Simulation summary

Compound & Symmetry & Theory & N-site V$_{zz}$ [×10²¹ V/m²] & Nitrogen electric field gradient (EFG) asymmetry parameter & Modulus of the nitrogen nuclear quadrupole coupling e²Qq/h [MHz] & Highest nuclear quadrupole resonance frequency of nitrogen [MHz] & Cu-site V$_{zz}$ [×10²¹ V/m²] & Copper electric field gradient (EFG) asymmetry parameter \\
\hline
C$_{9}$H$_{9}$CuNO$_{2}$S & P$\bar{1}$ & r²SCAN+rVV10 & 9.56 & 0.46 & 4.72 & 4.09 & -5.19 & 0.45 \\